Simulation summary

crystal  system  theory  d(Ge–Sn) at the TS (bond formed) [Å]  d(Ge–Cl) at the TS (bond formed) [Å]  transition-state interatomic distance of the Sn–Cl bond broken in the reaction [Å]  minimum possible magnitude of the imaginary frequency at the saddle point [cm^-1]
Ge(001)-2x1:Cl  reaction GeCl2(g) + Cl* → GeCl3* (insertion in a surface bond) at a surface Sn atom next to Ge, 2.56 nm² cell  r²SCAN+rVV10  2.77  2.43  2.66  76